compound, space group, system, functional, remark, result
Hf₃TiS₂Se₆, "P3m1, no. 156", "neutral missing hafnium atom (site 1 of 3), simulation box of 48 atoms", r2SCAN+D3(BJ), "doubtful: the moment doesn't fit the electron count, so bands are partly filled on this k-mesh", total magnetic moment per cell 2.638 μB; highest spin moment of any atom 0.348 μB
Sc₄AgZn₂Al, "R3̄m, no. 166", "neutral missing zinc atom, simulation box of 32 atoms", r2SCAN+D3(BJ)-ATM, -, density of states within about 0.4 eV of the Fermi energy 0.736 states/eV per atom